{"formula": "gas-phase ion-pair process e⁻ + SiF(NH₂) → SiF⁺ + NH₂⁻ + e⁻", "xc": "CCSD(T)//ωB97X-D3(BJ)", "remark": "not checked against measurements", "thermochemical threshold at 0 K [eV]": 11.26}